DFT results

Within DFT-PBEsol, Hg2Pb3SeTe4 (space group R-3m) is found to have an E_f of -0.25 eV atom⁻¹.

Within LDA+SOC, In4Sb3Bi (space group P-43m) (+3% (001) biaxial strain) is found to have an atomic volume of 35.2 Å³ per atom.

Within DFT (r2SCAN), PtSnS3Se (space group C2/m) is found to have a hole effective mass (harmonic mean over directions) of 0.780 mₑ.

Sr3S2Se (space group P-3m1) was studied in DFT (LDA), where its atomic volume equals 26.7 Å³ per atom.

Within hybrid DFT (HSE06), In3AlPAs3 (space group P3m1) is found to have a calculated E_gap of 0.92 eV.

CsLiHgTe2 (space group I-4m2) was studied in hybrid DFT (HSE06), where its theoretical density equals 5.753 g/cm³, its mean nearest-neighbour distance equals 3.099 Å, its a equals 4.657 Å, its c equals 15.86 Å and its ⟨dNN⟩ (Te site, 4-fold coordination) equals 2.873 Å.

GaIn3PSb3 (space group R3m) (at 1.5 GPa) was studied in HSEsol, where its atomic volume equals 29.4 Å³ per atom.

TaAlO4 (space group Cmmm) was studied in DFT (r2SCAN), where its static εr equals 42.9.

Mg2Sc2MoWO8 (space group C2/m) was studied in LC-ωPBE (remark: not the ground state), where its net magnetic moment μ equals 0.00 μ_B/atom.

AgLiLa4Mg6 (space group Fmm2) was studied in DFT-PBEsol, where its θD from elastic constants equals 244.6 K.

SiO2 (space group Pbca) was studied in DFT-PBEsol, where its static εr equals 10.2. In the lab, SiO2 (amorphous, quartz glass) shows a static permittivity of 3.8.

Ti4SiC2Sb (space group P-6m2) was studied in rSCAN, where its density of states within about 0.2 eV of the Fermi energy equals 0.495 states/eV per atom.